Simulation summary

PySCF (B3LYP, small basis) predicts that HF in the presence of trifluoroacetic acid (TFA) at 230 °C and 20000 Pa (remark: the pressure is the additive's, beside 1,000 Pa of HF) has a saddle-point energy with the helper on the nitride surface of -0.44 eV, an additive's share of the nitride etching rate of 0.97, a log₁₀[ER_nitride/(nm/min)] of -0.82 and a log₁₀(selectivity for nitride) of 3.53.
B3LYP-D3(BJ) predicts that HF with O=C(O)C(F)Cl as an additive (temperature 170 °C, pressure 5000 Pa) (remark: the pressure is the additive's, beside 1,000 Pa of HF) has a saddle-point energy with the helper on the nitride surface of -0.42 eV and an additive-assisted transition-state energy on oxide of 0.21 eV.
Our DFT code (PBE-D3) predicts that HF with O=C(O)C(Cl)(Cl)Cl as an additive (temperature 190 °C, pressure 500 Pa) (remark: the pressure is the additive's, beside 1,000 Pa of HF) has a saddle-point energy with the helper on the nitride surface of -0.63 eV, an additive's share of the nitride etching rate of 0.55, an additive-assisted transition-state energy on oxide of 0.00 eV and a log₁₀(selectivity for nitride) of 4.38.